Q: What does r²SCAN+rVV10 shifted to the HSE06 gap give for Cs2CuVSe4 (Fddd, #70)?
A: The refractive index na at 589 nm is 2.93, the refractive index nb at 589 nm is 2.58 and the index of refraction along c at a wavelength of 589 nm is 2.51.

Q: What does r²SCAN shifted to the HSE06 gap + spin-orbit coupling give for ordered Cs0.25Rb0.5K0.25Au (R-3m, #166)?
A: The no(589 nm) is 3.32 and the index of refraction along c at a wavelength of 589 nm is 3.29.

Q: What does r²SCAN+rVV10 shifted to the HSE06 gap give for C12H10I3N2Sb (P-1)?
A: The principal refractive index at 589 nm (axis inclined 18° to c) is 2.22, the RI at 589 nm (vibration direction 16° from b) is 2.28 and the RI at 589 nm (vibration direction 11° from a) is 2.47.

Task: estimate the r²SCAN shifted to the HSE06 gap result for RaGd2PdO5 (P4/mbm).
Answer: no(589 nm) 2.22 and index of refraction along c at a wavelength of 589 nm 2.31